Computed values

- amorphous TiO₂ with 4.1 OH/nm² after O-H* + Mo(cht)(CO)₃ → O-Mo(CO)₃(cht·H)*, reaction Mo(CO)3(cht·H)* + H2 → MoH(CO)3(cht·H)* + H* (with that H on an atom that held the fragment), lateral cell area 1.46 nm², under 10 Pa of gas: transition-state theory on ωB97M-V//r²SCAN+rVV10 (remark: not checked against measurements; a higher saddle may lie on the way; one patch of a glass that a learned potential made; with estimated vibrations) activation energy for reaction out of the adsorbed state from the Arrhenius equation at 250 °C 1.24 eV, log10 of the first-order rate constant for reaction of the adsorbed species, in s⁻¹, at 250 °C 5.3, common logarithm of the rate coefficient for the reverse process (per second) at 250 °C 5.1, log10 of the site-normalized forward reaction rate in s⁻¹ at 250 °C, treating the reaction as irreversible -3.2
- a-Si₃N₄ slab terminated by NH₂ (4.3 nm⁻²) and NH (4.3 nm⁻²), reaction [C2H4S2]H* + Hf(NMe2)4 → [C2H4S2]Hf(NMe2)3* + HNMe2 (Hf(NMe2)4 = tetrakis(dimethylamido)hafnium) at a full inhibitor layer of 1,2-ethanedithiol (bound by ethanedithiol + NH2* → C2H5S2* + NH3; 3.4 per nm²), less one molecule per cell,, lateral cell area 1.16 nm², under 10 Pa of gas: transition-state theory on r²SCAN+rVV10 (remark: not checked against measurements; its edge-sharing tetrahedra may be unusually reactive; one patch of a glass that a learned potential made; the reference layer relaxed to a lower form; the slab has a lower form; with estimated vibrations) activation energy for reaction out of the adsorbed state from the Arrhenius equation at 250 °C 0.21 eV, log10(ν / s⁻¹) of the reaction out of the adsorbed state at 250 °C 13.1, log10 of the first-order rate constant for reaction of the adsorbed species, in s⁻¹, at 250 °C 11.0, common logarithm of the rate coefficient for the reverse process (per second) at 250 °C 8.0, log10 of the reaction probability at 250 °C -0.8